Simulation summary

LaIrZn [P6̄m2, hexagonal] was studied in rev-vdW-DF2, where its elastic stiffness coefficient c13 equals 63.53 GPa, its elastic stiffness coefficient c33 equals 108.9 GPa, its elastic stiffness coefficient c44 equals 28.31 GPa and its polycrystalline Poisson's ratio ν (Hill average) equals 0.427.
Within HSE06 hybrid DFT, Y2Se3 [R-3c] is found to have an elastic stiffness coefficient c13 of 47.31 GPa, an elastic stiffness coefficient c33 of 87.39 GPa, an elastic stiffness coefficient c44 of 28.37 GPa, a polycrystalline Poisson's ratio ν (Hill average) of 0.336, a longitudinal acoustic velocity (polycrystalline average) of 4.442 km s⁻¹ and a polycrystalline transverse sound velocity of 2.210 km s⁻¹.
Within GGA-PBEsol, ScIn₃Se₆ [R3, rhombohedral] is found to have an elastic stiffness coefficient c13 of 47.78 GPa, an elastic stiffness coefficient c33 of 91.20 GPa, an elastic stiffness coefficient c44 of 16.89 GPa, a polycrystalline Poisson's ratio ν (Hill average) of 0.365, a longitudinal acoustic velocity (polycrystalline average) of 4.024 km s⁻¹ and a polycrystalline transverse sound velocity of 1.853 km s⁻¹.
Mg₃Zr [P4/mmm, tetragonal] was studied in r2SCAN meta-GGA, where its elastic stiffness coefficient c13 equals 41.96 GPa, its elastic stiffness coefficient c33 equals 67.37 GPa, its elastic stiffness coefficient c44 equals 64.32 GPa, its polycrystalline Poisson's ratio ν (Hill average) equals 0.237, its longitudinal acoustic velocity (polycrystalline average) equals 5.672 km s⁻¹ and its polycrystalline transverse sound velocity equals 3.328 km s⁻¹.
Mo₂ZnC [P6̄m2, hexagonal] was studied in GGA-PBEsol, where its elastic stiffness coefficient c13 equals 113.0 GPa, its elastic stiffness coefficient c33 equals 384.2 GPa, its elastic stiffness coefficient c44 equals 133.8 GPa, its Drude plasma energy ħω_p averaged over directions equals 3.600 eV, its basal-plane Drude plasma energy ħω_p equals 4.030 eV and its c-axis Drude plasma frequency equals 2.528 eV.
Within GGA-PBEsol, RbLiMgS₂ [I4̄m2, tetragonal] is found to have an elastic stiffness coefficient c13 of 13.26 GPa, an elastic stiffness coefficient c33 of 42.85 GPa, an elastic stiffness coefficient c44 of 8.55 GPa, a polycrystalline Poisson's ratio ν (Hill average) of 0.261, a longitudinal acoustic velocity (polycrystalline average) of 4.269 km s⁻¹ and a polycrystalline transverse sound velocity of 2.427 km s⁻¹.
MgZn4Te4S [I-4] was studied in GGA-PBEsol, where its elastic stiffness coefficient c13 equals 41.52 GPa, its elastic stiffness coefficient c33 equals 70.56 GPa, its elastic stiffness coefficient c44 equals 29.20 GPa, its polycrystalline Poisson's ratio ν (Hill average) equals 0.312, its longitudinal acoustic velocity (polycrystalline average) equals 3.954 km s⁻¹ and its polycrystalline transverse sound velocity equals 2.066 km s⁻¹.
Within HSE06 hybrid DFT, TiPt2Cu [I4/mmm] is found to have an elastic stiffness coefficient c13 of 183.5 GPa, an elastic stiffness coefficient c33 of 317.5 GPa, an elastic stiffness coefficient c44 of 120.7 GPa, a polycrystalline Poisson's ratio ν (Hill average) of 0.310, a longitudinal acoustic velocity (polycrystalline average) of 4.931 km s⁻¹ and a polycrystalline transverse sound velocity of 2.585 km s⁻¹.
NaHg2GaS4 [I-42m] was studied in GGA-PBEsol, where its elastic stiffness coefficient c13 equals 43.76 GPa, its elastic stiffness coefficient c33 equals 48.50 GPa, its elastic stiffness coefficient c44 equals 21.86 GPa, its polycrystalline Poisson's ratio ν (Hill average) equals 0.367, its longitudinal acoustic velocity (polycrystalline average) equals 3.565 km s⁻¹ and its polycrystalline transverse sound velocity equals 1.633 km s⁻¹.
WRuIr₂ [I4/mmm, tetragonal] was studied in GGA-PBEsol, where its elastic stiffness coefficient c13 equals 244.6 GPa, its elastic stiffness coefficient c33 equals 624.4 GPa, its elastic stiffness coefficient c44 equals 271.6 GPa, its Drude plasma energy ħω_p averaged over directions equals 5.950 eV, its basal-plane Drude plasma energy ħω_p equals 5.575 eV and its c-axis Drude plasma frequency equals 6.637 eV.
Within GGA-PBEsol, Na₄H₃F [I4/mmm, tetragonal] is found to have an elastic stiffness coefficient c13 of 14.61 GPa, an elastic stiffness coefficient c33 of 55.26 GPa, an elastic stiffness coefficient c44 of 23.15 GPa, a polycrystalline Poisson's ratio ν (Hill average) of 0.193, a longitudinal acoustic velocity (polycrystalline average) of 5.733 km s⁻¹ and a polycrystalline transverse sound velocity of 3.538 km s⁻¹.
Within r2SCAN meta-GGA, MnGeN₂ [P6₃/mmc, hexagonal] is found to have an elastic stiffness coefficient c13 of 111.5 GPa, an elastic stiffness coefficient c33 of 596.1 GPa, an elastic stiffness coefficient c44 of 122.7 GPa, a largest local magnetic moment (spin contribution) of 2.694 Bohr magnetons, a polycrystalline Poisson's ratio ν (Hill average) of 0.239 and a longitudinal acoustic velocity (polycrystalline average) of 7.672 km s⁻¹. In the lab, MnGeN2 (Pna21) shows an ordered moment of 3.5 μB (for Mn, 298 K).
Within GGA-PBEsol, SrMgSe₂ [R3m, rhombohedral] is found to have an elastic stiffness coefficient c13 of 26.62 GPa, an elastic stiffness coefficient c33 of 121.3 GPa, an elastic stiffness coefficient c44 of 28.68 GPa, a polycrystalline Poisson's ratio ν (Hill average) of 0.267, a longitudinal acoustic velocity (polycrystalline average) of 4.501 km s⁻¹ and a polycrystalline transverse sound velocity of 2.538 km s⁻¹.
NbIrAl₂ [P4/mmm, tetragonal] was studied in GGA-PBEsol, where its elastic stiffness coefficient c13 equals 144.6 GPa, its elastic stiffness coefficient c33 equals 233.2 GPa, its elastic stiffness coefficient c44 equals 134.2 GPa, its polycrystalline Poisson's ratio ν (Hill average) equals 0.280, its longitudinal acoustic velocity (polycrystalline average) equals 5.799 km s⁻¹ and its polycrystalline transverse sound velocity equals 3.207 km s⁻¹.
CsInS2 [I4/mcm] was studied in GGA-PBEsol, where its elastic stiffness coefficient c13 equals 7.60 GPa, its elastic stiffness coefficient c33 equals 96.93 GPa, its elastic stiffness coefficient c44 equals 9.95 GPa, its polycrystalline Poisson's ratio ν (Hill average) equals 0.271, its longitudinal acoustic velocity (polycrystalline average) equals 3.054 km s⁻¹ and its polycrystalline transverse sound velocity equals 1.711 km s⁻¹.
Within GGA-PBEsol, CsKS [P4/nmm] is found to have an elastic stiffness coefficient c13 of 15.01 GPa, an elastic stiffness coefficient c33 of 33.25 GPa, an elastic stiffness coefficient c44 of 6.38 GPa, a polycrystalline Poisson's ratio ν (Hill average) of 0.315, a longitudinal acoustic velocity (polycrystalline average) of 2.961 km s⁻¹ and a polycrystalline transverse sound velocity of 1.539 km s⁻¹.
Within r2SCAN meta-GGA, MgAg₂SiS₄ [I4̄2m, tetragonal] is found to have an elastic stiffness coefficient c13 of 54.93 GPa, an elastic stiffness coefficient c33 of 83.00 GPa, an elastic stiffness coefficient c44 of 21.59 GPa, a polycrystalline Poisson's ratio ν (Hill average) of 0.371, a longitudinal acoustic velocity (polycrystalline average) of 4.819 km s⁻¹ and a polycrystalline transverse sound velocity of 2.179 km s⁻¹.
Within HSE06 hybrid DFT, RhPdZnAl [P4mm, tetragonal] is found to have an elastic stiffness coefficient c13 of 143.4 GPa, an elastic stiffness coefficient c33 of 223.9 GPa, an elastic stiffness coefficient c44 of 95.49 GPa, a polycrystalline Poisson's ratio ν (Hill average) of 0.319, a longitudinal acoustic velocity (polycrystalline average) of 5.446 km s⁻¹ and a polycrystalline transverse sound velocity of 2.808 km s⁻¹.
Ba2CaTe3 [P-3m1] was studied in r2SCAN meta-GGA, where its elastic stiffness coefficient c13 equals 23.77 GPa, its elastic stiffness coefficient c33 equals 53.01 GPa, its elastic stiffness coefficient c44 equals 26.61 GPa, its polycrystalline Poisson's ratio ν (Hill average) equals 0.253, its longitudinal acoustic velocity (polycrystalline average) equals 3.505 km s⁻¹ and its polycrystalline transverse sound velocity equals 2.016 km s⁻¹.
Cs₂TeN₂ [R3̄m, rhombohedral] was studied in AM05, where its elastic stiffness coefficient c13 equals 5.65 GPa, its elastic stiffness coefficient c33 equals 28.89 GPa, its elastic stiffness coefficient c44 equals 6.67 GPa, its polycrystalline Poisson's ratio ν (Hill average) equals 0.267, its longitudinal acoustic velocity (polycrystalline average) equals 2.272 km s⁻¹ and its polycrystalline transverse sound velocity equals 1.282 km s⁻¹.
Cs₂K₂ZnP₂ [R3̄m, rhombohedral] was studied in SOGGA, where its elastic stiffness coefficient c13 equals 5.13 GPa, its elastic stiffness coefficient c33 equals 40.21 GPa, its elastic stiffness coefficient c44 equals 5.68 GPa, its polycrystalline Poisson's ratio ν (Hill average) equals 0.278, its longitudinal acoustic velocity (polycrystalline average) equals 2.933 km s⁻¹ and its polycrystalline transverse sound velocity equals 1.625 km s⁻¹.
Within GGA-PBEsol, LuSi₂TaO₈ [I4̄, tetragonal] is found to have an elastic stiffness coefficient c13 of 149.1 GPa, an elastic stiffness coefficient c33 of 324.1 GPa, an elastic stiffness coefficient c44 of 88.50 GPa, a polycrystalline Poisson's ratio ν (Hill average) of 0.303, a longitudinal acoustic velocity (polycrystalline average) of 7.048 km s⁻¹ and a polycrystalline transverse sound velocity of 3.750 km s⁻¹.
Within GGA-PBEsol, ordered Mg₀.₂Zn₀.₈S [I4̄, tetragonal] is found to have an elastic stiffness coefficient c13 of 62.01 GPa, an elastic stiffness coefficient c33 of 98.26 GPa, an elastic stiffness coefficient c44 of 41.89 GPa, a polycrystalline Poisson's ratio ν (Hill average) of 0.322, a longitudinal acoustic velocity (polycrystalline average) of 5.520 km s⁻¹ and a polycrystalline transverse sound velocity of 2.826 km s⁻¹.
Within GGA-PBEsol, FrYSe₂ [R3̄m, rhombohedral] is found to have an elastic stiffness coefficient c13 of 23.72 GPa, an elastic stiffness coefficient c33 of 79.63 GPa, an elastic stiffness coefficient c44 of 24.35 GPa, a polycrystalline Poisson's ratio ν (Hill average) of 0.252, a longitudinal acoustic velocity (polycrystalline average) of 3.370 km s⁻¹ and a polycrystalline transverse sound velocity of 1.941 km s⁻¹.